According to r2SCAN, Ca3Al2N4 in P212121 has a C11 of 193 GPa, a C12 of 52.4 GPa, a C13 of 83.9 GPa, a C22 of 240 GPa, a C23 of 66.8 GPa and a C33 of 218 GPa.

At the r2SCAN level, BaZn(SeO3)2 in P21/c shows a C44 of 16.8 GPa, a C55 of 23.1 GPa, a C66 of 16.3 GPa, a C15 of -2.9 GPa, a C25 of -5.2 GPa and a C35 of -1.2 GPa.

At the r2SCAN level, orthorhombic La3Ag4Si4 in Immm, orthorhombic shows a C44 of 29.3 GPa, a C55 of 48.1 GPa and a C66 of 57.3 GPa.

At the r2SCAN level, orthorhombic HfFe2Al10 in Cmcm, orthorhombic shows a C44 of 80.4 GPa, a C55 of 81.1 GPa and a C66 of 62.0 GPa.